compound & symmetry & method & result \\
\hline
orthorhombic In$_{4}$BaTe$_{7}$ & Pmn2$_{1}$ & r2SCAN+rVV10 & field gradient Vzz (Ba) -4.10 ×10²¹ V/m²; field gradient's asymmetry (Ba) 0.00; quadrupole coupling size (Ba) 23.4 MHz; highest NQR line (Ba) 11.7 MHz \\
perovskite RhNdO$_{3}$ & - & r2SCAN meta-GGA & field gradient Vzz (Rh) -3.21 ×10²¹ V/m²; field gradient's asymmetry (Rh) 0.66 \\